Computed values

According to harmonic transition-state theory on rev-vdW-DF2, Mo(cyclo-C(CHCH3)CHCHCHCHCH)* → Mo* + cyclo-C(CHCH3)CHCHCHCHCH* on Mo(110) (remark: this method missed its lab check on barriers; close to its periodic image, so may depend on the cell's size) has a log10 of the forward rate constant in s⁻¹ at 200 °C of 7.0, a log10 of the forward rate constant in s⁻¹ at 300 °C of 8.1, a log10 of the forward rate constant in s⁻¹ at 400 °C of 8.9 and a log10 of the backward rate constant in site⁻¹ s⁻¹ at 300 °C and unit coverages of 6.5.
At the harmonic transition-state theory on rev-vdW-DF2 level, the reaction Ru(PhEt)(chd)* + O* → Ru(PhEt)* + cyclo[CH(O)CH2CH2CHCHCH]* on Ru(10-15) (PhEt: ethylbenzene, chd: 1,3-cyclohexadiene) (remark: this method missed its lab check on barriers; a bond is so stretched that an adsorbate may be little more than its pieces; the barrier may be far too high, as the path may not begin at the reactant's lowest pose; the path may not begin at the reactant's pose; DFT didn't follow the whole path) shows a log10 of the forward rate constant in s⁻¹ at 200 °C, per site at unit coverages of -22.1, a log10 of the forward rate constant in s⁻¹ at 300 °C, per site at unit coverages of -16.0 and a log10 of the forward rate constant in s⁻¹ at 400 °C, per site at unit coverages of -11.7.